First-principles data

1. calcite-type gallium borate: r2SCAN+rVV10 bulk modulus 221 GPa
2. rhombohedral NiMn3Hf2 in R-3m: DFT (r2SCAN) bulk modulus 113 GPa
3. monoclinic Bi3AsTe6 in Pm: DFT (r2SCAN) bulk modulus 19 GPa
4. Ba2CrTaO6 in P63/mmc: DFT (r2SCAN) bulk modulus 152 GPa
5. tetragonal PaErO4 in P4/mmm: DFT (r2SCAN) bulk modulus 218 GPa
6. tetragonal Ga2Mn6C in P4/mmm: DFT (r2SCAN) bulk modulus 100 GPa
7. monoclinic ReMn3O6 in Pc: DFT (r2SCAN) bulk modulus 134 GPa
8. Sr8Mn3N8 in C2/m: DFT (r2SCAN) bulk modulus 64 GPa
9. tetragonal AlIn3Sc4 in P4/mmm: DFT (r2SCAN) bulk modulus 74 GPa
10. tetragonal cesium tetrafluoromanganate(II) (Cs2MnF4) in I4/mmm: r2SCAN+U bulk modulus 38 GPa
11. cubic Zr3Sc in Pm-3m: r2SCAN+rVV10 bulk modulus 81 GPa
12. orthorhombic SnAg2SeS2 in Cmc2_1: r2SCAN+rVV10 bulk modulus 53 GPa
13. cubic In2IrLi in Fm-3m: DFT (r2SCAN) bulk modulus 118 GPa
14. tetragonal thorium tetraboride (ThB4) in P4/mbm: DFT (r2SCAN) bulk modulus 204 GPa
15. CdCN2 in R-3m: DFT (PBEsol) bulk modulus 98 GPa
16. triclinic SnHf3Sr4O12 in P-1: DFT (r2SCAN) bulk modulus 166 GPa
17. tetragonal Ga2Ti in I4_1/amd: DFT (r2SCAN) bulk modulus 117 GPa
18. V2Mo in Fmmm: DFT (r2SCAN) bulk modulus 220 GPa
19. heideite (Ti2FeS4): DFT (r2SCAN) bulk modulus 72 GPa
20. orthorhombic Zr4BN in Imma: DFT (r2SCAN) bulk modulus 125 GPa
21. Li3Sb in Fm-3m: r2SCAN+rVV10 bulk modulus 34 GPa
22. HfO2 in P42/nmc: r2SCAN+rVV10 bulk modulus 210 GPa; vs expt.: HfO2 (PbCl2 type, Pnma): bulk modulus = 340 GPa
23. monoclinic BaSiP2O8 in C2/m: DFT (r2SCAN) bulk modulus 90 GPa
24. L12 InPt3: DFT (r2SCAN) bulk modulus 220 GPa
25. Y2Zr3Si4 in P21/c: r2SCAN+rVV10 bulk modulus 117 GPa
26. α-Sr2GeN2: DFT (r2SCAN) bulk modulus 69 GPa
27. tetragonal FeZn8Mg23Te32 in P-42m: r2SCAN+rVV10 bulk modulus 42 GPa
28. ilmenite potassium metaantimonate: DFT (r2SCAN) bulk modulus 77 GPa
29. SnGe in F-43m: DFT (r2SCAN) bulk modulus 55 GPa
30. trigonal AlGaN2 in P3m1: r2SCAN+rVV10 bulk modulus 207 GPa
31. orthorhombic LiSbSe2 in Pnma: r2SCAN+rVV10 bulk modulus 31 GPa
32. Ti4CN3 in R-3m: r2SCAN+rVV10 bulk modulus 292 GPa